Computed values

(110)-oriented NiCoCr4S8 surface in F-43m, No. 216, outermost layer half a plane of S, subsurface half a plane of Cr, half a plane of S and NiCoCr2S4; r²SCAN; mean in-plane tensile surface stress: -0.4 N/m
gamma-Cu3Sn in Fm-3m, (111) surface, ending in half a plane of Cu over Cu and Sn; r²SCAN; mean in-plane tensile surface stress: 1.3 N/m